## CsVN2 (Fd-3m)
LDA results
remark: doubtful
hole mass (harmonic mean over directions): 0.251 m_e

## H6InGaN2F6 (Cm, monoclinic)
PBEsol results
remark: doubtful
hole mass (harmonic mean over directions): 4.281 m_e

## KTlO (C2/m)
LDA results
hole mass (harmonic mean over directions): 1.525 m_e

## lanthanum yttrium indium sulfide (La2YIn3S6) (C2/m, monoclinic), (010)-plane biaxial strain: +2.25%, cell clamped out of plane
WC results
hole mass (harmonic mean over directions): 0.370 m_e

## SiSe2 (Ibam, orthorhombic), uniaxial strain ∥ [100]: +1.5%
rev-vdW-DF2 results
remark: doubtful: it relaxed to a cell whose proportions differ from the given one's by over 8%
hole mass (harmonic mean over directions): 1.240 m_e
energy relative to the unstrained cell: 0.094 meV/atom
uniaxial stress, positive in tension: 0.104 GPa

## Ba2Si3O8 (P2_1, monoclinic), (001)-plane biaxial strain: +1.5%, cell clamped out of plane
r2SCAN results
remark: doubtful
hole mass (harmonic mean over directions): 5.627 m_e

## magnesium mercury zinc telluride (Mg2Hg2ZnTe5) (I-4m2, tetragonal), (001) in-plane biaxial strain of +2%
vdW-DF-C09 results
hole mass (harmonic mean over directions): 0.204 m_e

## PbBi2S4 (R-3m)
rVV10 results
hole mass (harmonic mean over directions): 0.721 m_e

## tin platinum oxide (SnPtO4) (P2/m, monoclinic)
PBEsol results
hole mass (harmonic mean over directions): 1.921 m_e
shear modulus (Hill average): 89.83 GPa
Young's modulus (Hill average): 233.4 GPa
Poisson's ratio (Hill average): 0.299
longitudinal speed of sound in a polycrystal: 5.864 km/s

## Pb2CN2Cl2 (C2/m, monoclinic)
r2SCAN results
hole mass (harmonic mean over directions): 0.650 m_e
shear modulus (Hill average): 15.04 GPa
Young's modulus (Hill average): 40.08 GPa
Poisson's ratio (Hill average): 0.332
longitudinal speed of sound in a polycrystal: 3.213 km/s

## monoclinic AlNbO4, uniaxial strain ∥ [010]: +0.75%
PBEsol results
remark: doubtful
hole mass (harmonic mean over directions): 2.885 m_e

## titanium chloride (TiCl2) (Fmm2, orthorhombic), (010) in-plane biaxial strain of -0.5%
rVV10 results
remark: doubtful
hole mass (harmonic mean over directions): 0.972 m_e

## HfSi3C4 (P-43m, cubic), Imm2-type order, 50% pairs of dissimilar atoms
AK13 results
hole mass (harmonic mean over directions): 0.885 m_e
median energy of the optical transitions: 6.211 eV

## SiN2 (Pa-3), -1.2% biaxial strain in the (001) plane
PBEsol results
remark: doubtful
hole mass (harmonic mean over directions): 0.706 m_e

## Cs2RbTaS2Se2 (Ccc2)
r2SCAN results
hole mass (harmonic mean over directions): 1.910 m_e
energy relative to the Fmm2 order: -8.855 meV/atom

## KClF6 (R-3m, rhombohedral), (11-20)-plane biaxial strain: +1.6%, cell clamped out of plane
r2SCAN results
remark: doubtful
hole mass (harmonic mean over directions): 4.239 m_e